DFT results

At the DFT-r2SCAN level, tetragonal WGe$_2$ (space group I4/mmm) (ε$_{biax}$ = -1% in the (001) plane) shows a strain component in the direction normal to (001) of 0.487 %.

At the DFT-r2SCAN level, Cu4Sn (space group I4/m) (+0.8% biaxial strain in the (001) plane) shows a strain component in the direction normal to (001) of -1.362 %.